Simulation summary

Compound	Space group	Theory	Remark	Bulk-to-shear modulus ratio	Speed of longitudinal sound waves [km/s]	Transverse elastic wave velocity v_t [km/s]	Average speed of sound [km/s]	θ_D [K]	κ_ph,min [W/mK]
tetragonal Ta4BAs	P4/mcc	r2SCAN	metallic, and in good metals electrons carry most of the heat	1.91	5.15	2.86	3.18	383	0.99
orthorhombic CaPd2Ga5 intermetallic	Immm	r2SCAN	metallic, and in good metals electrons carry most of the heat	2.63	4.34	2.18	2.45	278	0.70
hexagonal La3Mg3Pd2Pt intermetallic	P-62m	r2SCAN	metallic, and in good metals electrons carry most of the heat	3.04	3.70	1.77	1.99	206	0.49
triclinic C22H24O16Sm2	P-1	r2SCAN+rVV10	-	2.52	4.57	2.33	2.61	364	1.1
monoclinic CsBaNbS4 (cesium barium niobium sulfide)	P21/m	r2SCAN+rVV10	-	2.16	2.27	1.21	1.36	127	0.26
hexagonal DyRu3B2 (dysprosium ruthenium boride)	P6/mmm	r2SCAN	metallic, and in good metals electrons carry most of the heat	2.13	6.12	3.29	3.67	465	1.3
monoclinic thallium(III) bromide	C2/m	r2SCAN+rVV10	-	1.99	2.05	1.12	1.25	117	0.24
tetragonal MgMoIr2 intermetallic	P4/mmm	r2SCAN	metallic, and in good metals electrons carry most of the heat	1.68	5.15	2.97	3.30	399	1.0
tetragonal Ca5Pt2Ge (calcium platinum germanide)	I4/mcm	r2SCAN	metallic, and in good metals electrons carry most of the heat	2.14	3.75	2.01	2.25	226	0.49
rhombohedral Ba7Fe(BO3)6	R-3	r2SCAN+U	metallic, and in good metals electrons carry most of the heat	2.54	4.59	2.33	2.61	317	0.85
tetragonal V5MoFe4 intermetallic	P4/mmm	r2SCAN	metallic, and in good metals electrons carry most of the heat	1.56	5.88	3.46	3.83	484	1.3
monoclinic NiMnTe4 (nickel manganese telluride)	P2/m	r2SCAN+rVV10	metallic, and in good metals electrons carry most of the heat	2.52	3.10	1.58	1.77	181	0.41